First-principles data

LDA predicts that As substituting for Sn in rock-salt SnSe (space group Fm-3m) (1 in 16) has a calculated gap between filled and empty levels of 0.000 eV. HSE06 gives Cu2HgI4 (space group #111) a calculated gap between filled and empty levels of 1.411 eV.